Computed values

1. AgCo4MnTe7Se (space group R3m): r²SCAN cell volume per atom 22.9 Å³/atom
2. Li4LaSb3O8 (space group I4mm): PBEsol cell volume per atom 13.3 Å³/atom